| Crystal | Case | Theory | Remark | Result |
|---|---|---|---|---|
| adlayer of dmbd on Ru(10-15) | 1.35 nm² cell, dmbd: 2,3-dimethylbutadiene | RPBE//rev-vdW-DF2 | not checked against measurements | ΔE$_{ads}$ per adsorbate (mean, 0.7 nm^-2, negative = exothermic) -1.66 eV; ΔE$_{ads}$ per adsorbate (mean, 1.5 nm^-2, negative = exothermic) -1.51 eV; ΔE$_{ads}$ per adsorbate (mean, 2.2 nm^-2, negative = exothermic) -0.83 eV; ΔE$_{ads}$ per adsorbate (mean, 3.0 nm^-2, negative = exothermic) -0.45 eV |
| AlF(ads) on Mo(110) | A = 1.12 nm² | RPBE//rev-vdW-DF2 | not checked against measurements | ΔE$_{ads}$ per adsorbate (mean, 0.9 nm^-2, negative = exothermic) -2.29 eV; ΔE$_{ads}$ per adsorbate (mean, 7.1 nm^-2, negative = exothermic) -2.56 eV; ΔE$_{ads}$ per adsorbate (mean, 10.7 nm^-2, negative = exothermic) -2.55 eV; ΔE$_{ads}$ per adsorbate (mean, 14.3 nm^-2, negative = exothermic) -2.27 eV |
| an adlayer of NO on Rh(211) | 1.07 nm² cell | r2SCAN+rVV10//rev-vdW-DF2 | the slab's lower magnetic state isn't used | ΔE$_{ads}$ per adsorbate (mean, 0.9 nm^-2, negative = exothermic) -2.94 eV; ΔE$_{ads}$ per adsorbate (mean, 3.7 nm^-2, negative = exothermic) -2.88 eV; ΔE$_{ads}$ per adsorbate (mean, 5.6 nm^-2, negative = exothermic) -2.81 eV; ΔE$_{ads}$ per adsorbate (mean, 7.5 nm^-2, negative = exothermic) -2.75 eV; ΔE$_{ads}$ per adsorbate (mean, 9.4 nm^-2, negative = exothermic) -2.66 eV; ΔE$_{ads}$ per adsorbate (mean, 11.2 nm^-2, negative = exothermic) -2.55 eV |